Simulation summary

Al2CS (I-42d, no. 122), bands: hse06, direction: fastest, kelvin: 300, field: 100, length: 50; ensemble Monte Carlo (on r2SCAN's valleys corrected by HSE06); μe along the field (Monte Carlo) 690 cm²/Vs